Computed values

crystal  space group  system  functional  superconducting temperature by anisotropic Eliashberg theory in r2SCAN, with any correction for spin-orbit coupling [K]
Li4CuGa3  No. 160  spin-orbit: if heavy  anisotropic Eliashberg theory in r2SCAN  0.2
Sc8InS4  No. 87  -  anisotropic Eliashberg theory in r2SCAN  0.0
CaYCu3  Cmcm  -  anisotropic Eliashberg theory in r2SCAN  1.1
Mg5In2  Ibam  -  anisotropic Eliashberg theory in r2SCAN  0.1
rock-salt ZrN  No. 225  spin-orbit: if heavy  anisotropic Eliashberg theory in r2SCAN  14.3
Al3Ge  No. 221  -  anisotropic Eliashberg theory in r2SCAN  8.1
MgRhIn4  No. 140  -  anisotropic Eliashberg theory in r2SCAN  1.9
Nb3B2  No. 127  -  anisotropic Eliashberg theory in r2SCAN  0.0
LaPd  No. 63  -  anisotropic Eliashberg theory in r2SCAN  0.3
V2AlC MAX phase  P63/mmc  -  anisotropic Eliashberg theory in r2SCAN  0.2
Sc2AgSi2  No. 127  -  anisotropic Eliashberg theory in r2SCAN  0.5
ZrNb3C4  No. 166  -  anisotropic Eliashberg theory in r2SCAN  14.4
YO  No. 166  -  anisotropic Eliashberg theory in r2SCAN  0.0
TiNb2C2  No. 166  spin-orbit: if heavy  anisotropic Eliashberg theory in r2SCAN  0.0
Nb3Mo3Al2  No. 155  -  anisotropic Eliashberg theory in r2SCAN  12.3
WC-type VN  P-6m2  -  anisotropic Eliashberg theory in r2SCAN  0.0
Mg7In5  No. 65  spin-orbit: if heavy  anisotropic Eliashberg theory in r2SCAN  0.3
Ti2VC3  No. 71  -  anisotropic Eliashberg theory in r2SCAN  4.8
Ni7InAs2  No. 139  -  anisotropic Eliashberg theory in r2SCAN  0.0
Sc4SiS2  No. 36  spin-orbit: if heavy  anisotropic Eliashberg theory in r2SCAN  0.3
Sc5AsSe5  No. 12  -  anisotropic Eliashberg theory in r2SCAN  0.0
Zr2GeN  P63/mmc  -  anisotropic Eliashberg theory in r2SCAN  3.9
Ti3ON  No. 161  -  anisotropic Eliashberg theory in r2SCAN  8.1
Pd6Cd2H  No. 225  -  anisotropic Eliashberg theory in r2SCAN  0.0